Within r²SCAN, the (101) surface of Cd2GeAs4 (space group Pnma) (ending in 2 Cd over As, from the bulk band edges) is found to have an ionization potential of 4.46 eV.